First-principles data

β-trisilicon tetranitride (space group P6$_3$/m), substitutional scandium impurity at the silicon site (ScSi), charge 0, spin 1/2, about Cs symmetry, nucleus: Si with 4 N at 1.71 to 1.74 Å, 1.74 Å from the atom with the most spin, the higher in isotropic coupling's size of 2 such / DD-PBE0 on HSE06 geometries / ∫(ρ↑ − ρ↓) dV over the atom's Voronoi cell: 0.000 electrons
4H-carborundum, substitutional calcium impurity at the silicon site (CaSi), 4H polytype, charge -1, spin 1/2, on the quasi-cubic site of Si, about Cs symmetry, nucleus: Si with 4 C at 1.85 to 1.89 Å, 4.44 Å from the atom with the most spin, mean of 2 alike / PBEsol on HSE06 geometries / ∫(ρ↑ − ρ↓) dV over the atom's Voronoi cell: 0.010 electrons
cubic gallium monophosphide, complex formed by a substitutional cadmium impurity at the gallium site and a substitutional oxygen impurity at the phosphorus site (CdGa–OP), charge -1, spin 1/2, about C3v symmetry, nucleus: P with 4 Ga at 2.36 to 2.38 Å, 6.08 Å from the atom with the most spin, mean of 6 alike / DD-PBE0 on HSE06 geometries (remark: this charge is never the stable one; probably depends on the cell's size) / ∫(ρ↑ − ρ↓) dV over the atom's Voronoi cell: 0.009 electrons
cassiterite (tin(IV) oxide), substitutional scandium impurity at the tin site (ScSn), charge +1, spin 1, about C2v symmetry, nucleus: Sn with 6 O at 2.00 to 2.18 Å, 2.18 Å from the atom with the most spin, mean of 2 alike / HSE06 hybrid DFT / ∫(ρ↑ − ρ↓) dV over the atom's Voronoi cell: -0.006 electrons / atomic s spin population ρ$_s$ (PAW sphere): -0.003 electrons / PAW-sphere p spin population of the atom: -0.006 electrons / d-orbital spin population in the atom's PAW sphere: -0.003 electrons / f-electron spin density integrated over the atomic PAW sphere: 0.001 electrons
m-hafnium(IV) oxide, complex formed by a substitutional niobium impurity at the hafnium site and a substitutional strontium impurity at the hafnium site (NbHf–SrHf), charge -2, spin 1/2, about C1 symmetry, nucleus: Hf with 7 O at 2.07 to 2.26 Å, 3.43 Å from the atom with the most spin / DD-PBE0 on HSE06 geometries / ∫(ρ↑ − ρ↓) dV over the atom's Voronoi cell: 0.005 electrons
hafnium zirconate (space group Pc), complex formed by a substitutional fluorine impurity at the oxygen site and a substitutional magnesium impurity at the hafnium site (FO–MgHf), polar orthorhombic phase, Hf and Zr in alternate (001) planes, charge 0, spin 1/2, on the O site with 1 Hf and 2 Zr at a mean 2.11 Å, about C1 symmetry, nucleus: F with 2 Zr at 2.11 to 2.25 Å and 1 Mg at 2.28 Å, part of the defect, 3.03 Å from the atom with the most spin / HSE06 hybrid DFT (remark: this charge is never the stable one) / ∫(ρ↑ − ρ↓) dV over the atom's Voronoi cell: 0.001 electrons / PAW-sphere p spin population of the atom: 0.001 electrons
diamond-cubic Ge (space group Fd-3m), vacancy of Ge next to interstitial H, at the measured lattice, charge -2, spin 1/2, about Cs symmetry, nucleus: Ge with 4 Ge at 2.45 to 2.46 Å, 4.31 Å from the atom with the most spin, mean of 2 alike / DD-PBE0 on HSE06 geometries (remark: probably depends on the cell's size; sensitive to the k-mesh) / ∫(ρ↑ − ρ↓) dV over the atom's Voronoi cell: 0.016 electrons
zincblende gallium monoarsenide, complex formed by a substitutional nitrogen impurity at the arsenic site and a substitutional silicon impurity at the gallium site (NAs–SiGa), charge 0, spin 1/2, about Cs symmetry, nucleus: Ga with 1 N at 2.14 Å and 3 As at 2.49 to 2.52 Å, 3.3 Å from the atom with the most spin / PBEsol on HSE06 geometries (remark: this charge is never the stable one; probably depends on the cell's size) / ∫(ρ↑ − ρ↓) dV over the atom's Voronoi cell: 0.026 electrons
cubic yttrium sesquioxide (space group Ia$\bar{3}$), complex formed by a substitutional aluminum impurity at the yttrium site and a missing oxygen atom (AlY–VO), charge -1, spin 1/2, on the Y site with 6 O at a mean 2.28 Å, about C1 symmetry, nucleus: Y with 5 O at 2.15 to 2.37 Å, 3.62 Å from the atom with the most spin / PBEsol on HSE06 geometries / ∫(ρ↑ − ρ↓) dV over the atom's Voronoi cell: 0.082 electrons
monoclinic zirconium(IV) oxide (space group P2$_1$/c), complex formed by a substitutional tantalum impurity at the zirconium site and a missing oxygen atom (TaZr–VO), charge 0, spin 1/2, on the O site with 4 Zr at a mean 2.21 Å, about C1 symmetry, nucleus: Ta with 6 O at 2.03 to 2.22 Å, part of the defect and with the most spin / HSE06 hybrid DFT / ∫(ρ↑ − ρ↓) dV over the atom's Voronoi cell: 0.618 electrons / atomic s spin population ρ$_s$ (PAW sphere): 0.091 electrons / PAW-sphere p spin population of the atom: 0.002 electrons / d-orbital spin population in the atom's PAW sphere: 0.548 electrons / f-electron spin density integrated over the atomic PAW sphere: 0.001 electrons
zincblende SiGe (space group F$\bar{4}$3m), substitutional yttrium impurity at the silicon site (YSi), an ordered alloy, charge 0, spin 1/2, about Cs symmetry, nucleus: Ge with 4 Si at 2.40 to 2.42 Å, 3.24 Å from the atom with the most spin / HSE06 hybrid DFT (remark: sensitive to the k-mesh) / ∫(ρ↑ − ρ↓) dV over the atom's Voronoi cell: 0.024 electrons / atomic s spin population ρ$_s$ (PAW sphere): 0.003 electrons / PAW-sphere p spin population of the atom: 0.005 electrons / d-orbital spin population in the atom's PAW sphere: 0.004 electrons
anatase titanium(IV) oxide, substitutional cobalt impurity at the titanium site (CoTi), charge +1, spin 1, about Cs symmetry, nucleus: Co with 6 O at 1.77 to 1.94 Å, part of the defect and with the most spin / HSE06 hybrid DFT (remark: a lower, rearranged state exists) / ∫(ρ↑ − ρ↓) dV over the atom's Voronoi cell: 0.946 electrons / PAW-sphere p spin population of the atom: 0.004 electrons / d-orbital spin population in the atom's PAW sphere: 0.923 electrons
hexagonal lanthanum sesquioxide, substitutional antimony impurity at the lanthanum site (SbLa), charge -1, spin 1/2, about Cs symmetry, nucleus: La with 7 O at 2.36 to 2.79 Å, 3.48 Å from the atom with the most spin, mean of 2 alike / HSE06 hybrid DFT (remark: this charge is never the stable one) / ∫(ρ↑ − ρ↓) dV over the atom's Voronoi cell: 0.037 electrons / PAW-sphere p spin population of the atom: 0.002 electrons / d-orbital spin population in the atom's PAW sphere: 0.009 electrons / f-electron spin density integrated over the atomic PAW sphere: 0.005 electrons
alpha-aluminum(III) oxide, complex formed by a substitutional hafnium impurity at the aluminum site and a missing aluminum atom (HfAl–VAl), charge -3, spin 1/2, about C1 symmetry, nucleus: Al with 6 O at 1.81 to 2.00 Å, 3.42 Å from the atom with the most spin / PBEsol on HSE06 geometries / ∫(ρ↑ − ρ↓) dV over the atom's Voronoi cell: 0.004 electrons
hafnium(IV) silicate (space group I4$_1$/amd), complex formed by a substitutional boron impurity at the silicon site and a substitutional titanium impurity at the hafnium site (BSi–TiHf), charge 0, spin 1/2, about Cs symmetry, nucleus: Ti with 8 O at 1.98 to 2.28 Å, part of the defect, 2.03 Å from the atom with the most spin / r2SCAN on HSE06 geometries (remark: a lower, rearranged state exists) / ∫(ρ↑ − ρ↓) dV over the atom's Voronoi cell: -0.038 electrons
zincblende indium monophosphide, complex formed by a substitutional silicon impurity at the indium site and hydrogen in an interstitial position (Si$_{\mathrm{In}}$–H$_{\mathrm{i}}$), charge +1, spin 1/2, about C3v symmetry, nucleus: In with 4 P at 2.55 to 2.56 Å, 6.23 Å from the atom with the most spin, mean of 3 alike / DD-PBE0 on HSE06 geometries (remark: this charge is never the stable one) / ∫(ρ↑ − ρ↓) dV over the atom's Voronoi cell: 0.005 electrons